Nd2NiO4 (Cmce) / r²SCAN+U / maximal altermagnetic spin-splitting energy: 0.10 eV / average AM spin splitting: 0.013 eV / energy of the lowest non-altermagnetic order relative to the lowest altermagnetic order: -0.1 meV per magnetic atom
CsFeSeF (Ima2) / r2SCAN / maximal altermagnetic spin-splitting energy: 0.06 eV / average AM spin splitting: 0.017 eV / energy of the lowest non-altermagnetic order relative to the lowest altermagnetic order: 8.8 meV per magnetic atom
CoMn2O6 (P42/mnm) / r2SCAN / maximal altermagnetic spin-splitting energy: 0.34 eV / average AM spin splitting: 0.058 eV / energy of the lowest non-altermagnetic order relative to the lowest altermagnetic order: 7.4 meV per magnetic atom
NiCuF$_4$ (P2$_1$/c) / r2SCAN / maximal altermagnetic spin-splitting energy: 0.14 eV / average AM spin splitting: 0.027 eV / energy of the lowest non-altermagnetic order relative to the lowest altermagnetic order: 3.3 meV per magnetic atom
CrF$_3$ (R$\bar{3}$c) / r²SCAN+U / maximal altermagnetic spin-splitting energy: 0.08 eV / average AM spin splitting: 0.015 eV / energy of the lowest non-altermagnetic order relative to the lowest altermagnetic order: 2.7 meV per magnetic atom
RbMnI3 (Imma) / r2SCAN / maximal altermagnetic spin-splitting energy: 0.18 eV / average AM spin splitting: 0.024 eV / energy of the lowest non-altermagnetic order relative to the lowest altermagnetic order: 7.2 meV per magnetic atom
CoAgF$_3$ (R$\bar{3}$c) / r²SCAN+U / maximal altermagnetic spin-splitting energy: 0.06 eV / energy of the lowest non-altermagnetic order relative to the lowest altermagnetic order: 10.8 meV per magnetic atom
Mn$_2$NaSbSe (I4$_1$md) / r2SCAN / maximal altermagnetic spin-splitting energy: 0.65 eV / average AM spin splitting: 0.261 eV / energy of the lowest non-altermagnetic order relative to the lowest altermagnetic order: 0.5 meV per magnetic atom
Ba4Fe4O9F2 (C2) / r2SCAN / maximal altermagnetic spin-splitting energy: 0.30 eV / average AM spin splitting: 0.065 eV / energy of the lowest non-altermagnetic order relative to the lowest altermagnetic order: 65.5 meV per magnetic atom
Fe$_2$Ba$_2$O$_5$ (C2) / r²SCAN+rVV10 / maximal altermagnetic spin-splitting energy: 0.24 eV / average AM spin splitting: 0.063 eV / energy of the lowest non-altermagnetic order relative to the lowest altermagnetic order: 3.4 meV per magnetic atom
FeS (P321) / r2SCAN / maximal altermagnetic spin-splitting energy: 0.60 eV / average AM spin splitting: 0.059 eV / energy of the lowest non-altermagnetic order relative to the lowest altermagnetic order: 68.5 meV per magnetic atom
CoF3 (C2/c) / r²SCAN+U / maximal altermagnetic spin-splitting energy: 0.26 eV / average AM spin splitting: 0.056 eV / energy of the lowest non-altermagnetic order relative to the lowest altermagnetic order: 29.4 meV per magnetic atom
MnRuO4 (I41/a) / r²SCAN+U / maximal altermagnetic spin-splitting energy: 0.51 eV / average AM spin splitting: 0.094 eV / energy of the lowest non-altermagnetic order relative to the lowest altermagnetic order: 4.9 meV per magnetic atom
Fe$_2$CoO$_2$F$_4$ (P2$_1$/c) / r²SCAN+U / maximal altermagnetic spin-splitting energy: 0.19 eV / average AM spin splitting: 0.035 eV / energy of the lowest non-altermagnetic order relative to the lowest altermagnetic order: 12.2 meV per magnetic atom
CoMoO(PO4) (C2/c) / r²SCAN+U / maximal altermagnetic spin-splitting energy: 0.57 eV / average AM spin splitting: 0.141 eV / energy of the lowest non-altermagnetic order relative to the lowest altermagnetic order: 12.9 meV per magnetic atom
Cs2Cr2Cl5F (Cc) / r²SCAN+U+rVV10 / maximal altermagnetic spin-splitting energy: 0.24 eV / average AM spin splitting: 0.072 eV / energy of the lowest non-altermagnetic order relative to the lowest altermagnetic order: 12.2 meV per magnetic atom
CoCrVO5 (C2/c) / r²SCAN+U / maximal altermagnetic spin-splitting energy: 0.37 eV / average AM spin splitting: 0.063 eV / energy of the lowest non-altermagnetic order relative to the lowest altermagnetic order: 7.5 meV per magnetic atom
MnCl$_2$ (I$\bar{4}$2d) / r²SCAN+U / maximal altermagnetic spin-splitting energy: 0.10 eV / energy of the lowest non-altermagnetic order relative to the lowest altermagnetic order: 10.7 meV per magnetic atom
FeMnNa$_2$O$_4$ (P2/c) / r2SCAN / maximal altermagnetic spin-splitting energy: 0.33 eV / average AM spin splitting: 0.109 eV / energy of the lowest non-altermagnetic order relative to the lowest altermagnetic order: 0.0 meV per magnetic atom
WVCrO$_6$ (P4$_2$nm) / r²SCAN+U / maximal altermagnetic spin-splitting energy: 0.32 eV / average AM spin splitting: 0.080 eV / energy of the lowest non-altermagnetic order relative to the lowest altermagnetic order: 5.9 meV per magnetic atom
Fe$_2$SiSe$_4$ (I$\bar{4}$2m) / r2SCAN / maximal altermagnetic spin-splitting energy: 0.47 eV / average AM spin splitting: 0.185 eV / energy of the lowest non-altermagnetic order relative to the lowest altermagnetic order: 3.0 meV per magnetic atom
FeCuKF$_6$ (P2$_1$/c) / r2SCAN / maximal altermagnetic spin-splitting energy: 0.03 eV / average AM spin splitting: 0.006 eV / energy of the lowest non-altermagnetic order relative to the lowest altermagnetic order: 14.9 meV per magnetic atom
MoClF$_2$ (I4$_1$/amd) / r²SCAN+U / maximal altermagnetic spin-splitting energy: 0.48 eV / average AM spin splitting: 0.098 eV / energy of the lowest non-altermagnetic order relative to the lowest altermagnetic order: 10.9 meV per magnetic atom
CoNiLiF$_6$ (P4$_2$nm) / r²SCAN+U / maximal altermagnetic spin-splitting energy: 0.18 eV / average AM spin splitting: 0.029 eV / energy of the lowest non-altermagnetic order relative to the lowest altermagnetic order: 2.8 meV per magnetic atom